Relaxed structures from a DFT study of Ni substituting for Si at the coincidence interface of tetragonal MoSi2(110) with Ti-terminated TiN(111)

They can include metastable forms and reference structures, such as a clean host or a free molecule. Learned potentials proposed many of the starting structures, and made any amorphous part.

A slab (Mo24N27NiSi47Ti36, net moment 5.3 μB), relaxed in r2SCAN with the first 30 atoms held:
135
Lattice="9.0347 0 0 4.4959 7.8367 0 0 0 33.79" pbc="T T F"
N 1.582 0.814 12.535
N 4.575 0.823 12.461
N 7.62 0.825 12.458
N 3.077 3.426 12.525
N 6.094 3.425 12.522
N 9.102 3.429 12.535
N 4.577 6.044 12.522
N 7.598 6.045 12.522
N 10.599 6.021 12.461
Ti 10.594 7.78 13.434
Ti 4.599 2.537 13.63
Ti 3.063 5.188 13.63
Ti 7.581 2.528 13.669
Ti 6.103 5.179 13.734
Ti 9.111 5.2 13.676
Ti 4.539 7.78 13.669
Ti 7.618 7.778 13.676
Ti 1.567 2.552 13.761
Si 3.794 1.313 15.881
Si 8.425 1.291 15.889
Si 6.064 2.585 15.906
Si 10.635 5.1 15.881
Si 3.833 6.436 15.906
Si 8.305 6.454 15.917
Mo 3.84 3.868 16.049
Mo 8.342 3.867 16.03
Mo 6.08 7.774 16.03
Mo 10.596 7.781 15.954
Si 1.594 2.567 16.229
Si 6.069 5.159 16.208
Ti 1.579 2.559 6.502
Ti 4.592 2.563 6.504
Ti 7.603 2.562 6.503
Ti 3.082 5.17 6.504
Ti 6.09 5.172 6.505
Ti 9.098 5.17 6.503
Ti 4.579 7.781 6.503
Ti 7.586 7.781 6.503
Ti 10.6 7.784 6.504
N 3.084 1.689 7.61
N 6.099 1.69 7.606
N 9.113 1.69 7.611
N 4.586 4.3 7.612
N 7.597 4.3 7.613
N 10.608 4.297 7.61
N 6.084 6.913 7.613
N 9.094 6.911 7.607
N 12.109 6.911 7.606
Ti 1.583 0.816 8.828
Ti 4.592 0.818 8.804
Ti 7.609 0.818 8.805
Ti 3.081 3.429 8.822
Ti 6.093 3.43 8.821
Ti 9.104 3.43 8.828
Ti 4.581 6.041 8.821
Ti 7.59 6.04 8.822
Ti 10.603 6.038 8.804
N 10.598 7.782 10.044
N 1.576 2.557 10.074
N 4.58 2.564 10.066
N 7.611 2.565 10.068
N 3.078 5.159 10.066
N 6.091 5.172 10.086
N 9.097 5.159 10.066
N 4.586 7.787 10.068
N 7.576 7.786 10.066
Ti 3.087 1.688 11.317
Ti 6.101 1.704 11.27
Ti 9.103 1.684 11.323
Ti 4.595 4.305 11.336
Ti 10.609 4.3 11.317
Ti 9.075 6.9 11.271
Ti 12.122 6.906 11.27
Ti 7.588 4.3 11.351
Ti 6.08 6.904 11.351
Si 2.711 0.594 18.235
Si 7.219 0.592 18.184
Mo 4.968 1.898 18.223
Si 7.222 3.209 18.236
Si 9.472 4.518 18.236
Mo 11.726 5.826 18.222
Si 4.952 7.13 18.236
Si 9.48 7.135 18.188
Mo 9.467 1.894 18.267
Si 2.726 3.223 18.306
Si 4.937 4.504 18.298
Mo 7.229 5.831 18.263
Si 3.853 1.251 20.506
Si 8.356 1.25 20.519
Si 1.561 2.547 20.526
Si 6.081 2.542 20.508
Mo 3.831 3.862 20.515
Mo 8.347 3.863 20.508
Si 6.101 5.178 20.524
Si 10.612 5.182 20.506
Si 3.808 6.473 20.503
Si 8.339 6.475 20.519
Mo 6.078 7.78 20.506
Mo 10.596 7.781 20.495
Si 2.702 0.592 22.776
Si 7.214 0.591 22.769
Mo 4.963 1.903 22.767
Mo 9.478 1.904 22.763
Si 2.71 3.209 22.787
Si 7.227 3.213 22.777
Si 4.952 4.51 22.779
Si 9.468 4.511 22.774
Mo 7.215 5.82 22.763
Mo 11.727 5.819 22.76
Si 4.957 7.132 22.782
Si 9.476 7.136 22.777
Mo 3.832 3.869 25.009
Mo 8.343 3.86 25.015
Mo 6.069 7.775 24.988
Mo 10.602 7.778 25.007
Si 3.826 1.243 25.11
Si 8.365 1.262 25.055
Si 1.569 2.536 25.055
Si 6.072 2.544 25.06
Si 6.102 5.172 25.056
Si 10.617 5.177 25.053
Si 3.816 6.471 25.058
Si 8.322 6.48 25.054
Mo 4.937 1.887 27.22
Mo 9.503 1.913 27.204
Mo 7.232 5.835 27.204
Mo 11.737 5.826 27.203
Si 7.202 0.582 27.283
Si 2.716 3.191 27.278
Si 7.246 3.225 27.292
Si 4.932 4.501 27.284
Si 9.474 4.515 27.27
Si 9.459 7.149 27.277
Si 5.027 7.172 27.278
Ni 2.71 0.597 27.432

A slab (Mo24N27NiSi47Ti36, net moment 5.1 μB), relaxed in r2SCAN with the first 30 atoms held:
135
Lattice="9.0347 0 0 4.4959 7.8367 0 0 0 33.79" pbc="T T F"
N 1.582 0.814 12.535
N 4.575 0.823 12.461
N 7.62 0.825 12.458
N 3.077 3.426 12.525
N 6.094 3.425 12.522
N 9.102 3.429 12.535
N 4.577 6.044 12.522
N 7.598 6.045 12.522
N 10.599 6.021 12.461
Ti 10.594 7.78 13.434
Ti 4.599 2.537 13.63
Ti 3.063 5.188 13.63
Ti 7.581 2.528 13.669
Ti 6.103 5.179 13.734
Ti 9.111 5.2 13.676
Ti 4.539 7.78 13.669
Ti 7.618 7.778 13.676
Ti 1.567 2.552 13.761
Si 3.794 1.313 15.881
Si 8.425 1.291 15.889
Si 6.064 2.585 15.906
Si 10.635 5.1 15.881
Si 3.833 6.436 15.906
Si 8.305 6.454 15.917
Mo 3.84 3.868 16.049
Mo 8.342 3.867 16.03
Mo 6.08 7.774 16.03
Mo 10.596 7.781 15.954
Si 1.594 2.567 16.229
Si 6.069 5.159 16.208
Ni 1.586 0.823 4.763
Ti 1.579 2.521 6.491
Ti 4.583 2.558 6.494
Ti 7.61 2.559 6.493
Ti 3.087 5.167 6.508
Ti 6.09 5.181 6.494
Ti 9.092 5.167 6.508
Ti 4.612 7.801 6.492
Ti 7.553 7.802 6.492
Ti 10.6 7.79 6.508
N 3.087 1.69 7.623
N 6.099 1.695 7.601
N 9.11 1.691 7.623
N 4.59 4.298 7.607
N 7.593 4.298 7.608
N 10.608 4.309 7.605
N 6.084 6.91 7.625
N 9.104 6.906 7.603
N 12.099 6.906 7.601
Ti 1.583 0.817 8.844
Ti 4.597 0.812 8.804
Ti 7.604 0.813 8.804
Ti 3.079 3.436 8.822
Ti 6.093 3.43 8.812
Ti 9.107 3.437 8.828
Ti 4.574 6.04 8.82
Ti 7.597 6.04 8.821
Ti 10.603 6.039 8.802
N 10.598 7.783 10.046
N 1.576 2.56 10.077
N 4.581 2.565 10.062
N 7.61 2.566 10.064
N 3.078 5.159 10.067
N 6.091 5.172 10.082
N 9.096 5.159 10.068
N 4.584 7.786 10.07
N 7.578 7.785 10.068
Ti 3.087 1.688 11.316
Ti 6.101 1.706 11.269
Ti 9.103 1.684 11.323
Ti 4.596 4.305 11.333
Ti 7.588 4.3 11.348
Ti 10.609 4.299 11.315
Ti 9.074 6.901 11.269
Ti 12.123 6.907 11.269
Ti 6.08 6.904 11.35
Si 2.711 0.594 18.237
Si 7.219 0.593 18.186
Mo 4.968 1.899 18.221
Si 7.223 3.209 18.238
Si 9.473 4.518 18.236
Mo 11.727 5.826 18.221
Si 4.952 7.131 18.236
Si 9.48 7.135 18.189
Mo 9.466 1.894 18.265
Si 2.726 3.223 18.307
Si 4.938 4.504 18.299
Mo 7.23 5.832 18.262
Si 3.853 1.252 20.506
Si 8.358 1.252 20.523
Si 1.561 2.548 20.528
Si 6.083 2.544 20.506
Mo 3.833 3.862 20.515
Mo 8.347 3.863 20.503
Si 6.102 5.179 20.528
Si 10.611 5.182 20.504
Si 3.81 6.475 20.503
Si 8.339 6.475 20.521
Mo 6.079 7.781 20.501
Mo 10.596 7.783 20.494
Mo 11.728 5.82 22.748
Si 2.703 0.593 22.772
Si 7.218 0.593 22.769
Mo 4.96 1.902 22.77
Mo 9.478 1.911 22.76
Si 2.705 3.21 22.791
Si 7.228 3.214 22.78
Si 4.955 4.513 22.779
Si 9.466 4.511 22.775
Mo 7.221 5.817 22.76
Si 4.966 7.137 22.791
Si 9.474 7.133 22.78
Mo 3.832 3.871 25.001
Mo 8.347 3.862 25.012
Si 10.607 5.172 25.031
Si 3.819 6.473 25.026
Mo 6.054 7.767 24.968
Mo 10.603 7.778 24.999
Si 3.833 1.248 25.098
Si 8.373 1.264 25.063
Si 1.581 2.52 25.091
Si 6.068 2.542 25.063
Si 6.108 5.18 25.064
Si 8.313 6.5 25.09
Mo 4.955 1.898 27.222
Mo 9.483 1.931 27.234
Si 7.233 3.217 27.25
Mo 7.237 5.81 27.233
Mo 11.75 5.834 27.155
Si 4.974 7.142 27.229
Si 7.217 0.564 27.263
Si 2.719 3.268 27.299
Si 4.924 4.524 27.264
Si 9.502 4.532 27.263
Si 9.526 7.114 27.298

A slab (Mo24N27NiSi47Ti36, net moment 5.1 μB), relaxed in r2SCAN with the first 30 atoms held:
135
Lattice="9.0347 0 0 4.4959 7.8367 0 0 0 33.79" pbc="T T F"
N 1.582 0.814 12.535
N 4.575 0.823 12.461
N 7.62 0.825 12.458
N 3.077 3.426 12.525
N 6.094 3.425 12.522
N 9.102 3.429 12.535
N 4.577 6.044 12.522
N 7.598 6.045 12.522
N 10.599 6.021 12.461
Ti 10.594 7.78 13.434
Ti 4.599 2.537 13.63
Ti 3.063 5.188 13.63
Ti 7.581 2.528 13.669
Ti 6.103 5.179 13.734
Ti 9.111 5.2 13.676
Ti 4.539 7.78 13.669
Ti 7.618 7.778 13.676
Ti 1.567 2.552 13.761
Si 3.794 1.313 15.881
Si 8.425 1.291 15.889
Si 6.064 2.585 15.906
Si 10.635 5.1 15.881
Si 3.833 6.436 15.906
Si 8.305 6.454 15.917
Mo 3.84 3.868 16.049
Mo 8.342 3.867 16.03
Mo 6.08 7.774 16.03
Mo 10.596 7.781 15.954
Si 1.594 2.567 16.229
Si 6.069 5.159 16.208
Ni 3.091 1.694 4.765
Ti 1.61 2.54 6.498
Ti 4.561 2.545 6.5
Ti 7.601 2.565 6.505
Ti 3.081 5.158 6.49
Ti 6.092 5.17 6.506
Ti 9.096 5.17 6.505
Ti 4.59 7.787 6.49
Ti 7.584 7.818 6.498
Ti 10.589 7.789 6.491
N 6.105 1.687 7.602
N 9.106 1.687 7.606
N 4.586 4.307 7.608
N 7.597 4.3 7.612
N 10.607 4.303 7.605
N 6.079 6.909 7.609
N 9.099 6.907 7.603
N 12.108 6.912 7.582
N 3.084 1.688 7.682
Ti 1.57 0.808 8.84
Ti 4.606 0.81 8.815
Ti 7.609 0.812 8.794
Ti 3.081 3.445 8.834
Ti 6.091 3.429 8.817
Ti 9.106 3.429 8.823
Ti 4.576 6.044 8.81
Ti 7.59 6.043 8.817
Ti 10.608 6.041 8.795
N 10.6 7.78 10.046
N 1.574 2.558 10.077
N 4.582 2.566 10.068
N 7.611 2.565 10.064
N 3.077 5.162 10.067
N 6.09 5.172 10.083
N 9.098 5.159 10.063
N 4.583 7.786 10.069
N 7.575 7.784 10.069
Ti 3.087 1.688 11.318
Ti 6.103 1.706 11.271
Ti 9.102 1.685 11.324
Ti 4.596 4.306 11.336
Ti 7.588 4.3 11.349
Ti 10.607 4.3 11.317
Ti 9.074 6.898 11.271
Ti 12.122 6.907 11.264
Ti 6.081 6.903 11.35
Si 2.711 0.594 18.237
Si 7.219 0.592 18.186
Mo 4.967 1.898 18.221
Si 7.222 3.209 18.237
Si 9.472 4.517 18.236
Mo 11.726 5.826 18.221
Si 4.951 7.13 18.236
Si 9.479 7.134 18.189
Mo 9.466 1.894 18.265
Si 2.725 3.223 18.307
Si 4.938 4.504 18.299
Mo 7.23 5.831 18.262
Si 3.852 1.25 20.506
Si 8.357 1.251 20.523
Si 1.56 2.547 20.528
Si 6.082 2.543 20.506
Mo 3.832 3.861 20.515
Mo 8.346 3.862 20.503
Si 6.101 5.178 20.528
Si 10.61 5.181 20.504
Si 3.809 6.474 20.503
Si 8.339 6.474 20.521
Mo 6.079 7.78 20.502
Mo 10.595 7.782 20.494
Mo 11.727 5.818 22.748
Si 2.702 0.591 22.772
Si 7.217 0.591 22.769
Mo 4.959 1.901 22.77
Mo 9.477 1.909 22.76
Si 2.704 3.208 22.791
Si 7.227 3.212 22.78
Si 4.954 4.512 22.779
Si 9.464 4.509 22.775
Mo 7.22 5.816 22.76
Si 4.965 7.136 22.791
Si 9.473 7.131 22.78
Mo 3.83 3.869 25.001
Mo 8.345 3.861 25.012
Si 10.606 5.17 25.031
Si 3.818 6.471 25.026
Mo 6.052 7.765 24.968
Mo 10.602 7.777 24.999
Si 3.832 1.246 25.098
Si 8.372 1.262 25.063
Si 1.58 2.518 25.091
Si 6.066 2.54 25.064
Si 6.106 5.179 25.064
Si 8.312 6.498 25.09
Mo 4.954 1.896 27.222
Mo 9.481 1.929 27.234
Si 7.231 3.216 27.25
Mo 7.236 5.808 27.233
Mo 11.749 5.832 27.156
Si 4.972 7.14 27.23
Si 7.215 0.562 27.263
Si 2.717 3.266 27.299
Si 4.922 4.522 27.264
Si 9.501 4.53 27.264
Si 9.525 7.112 27.298
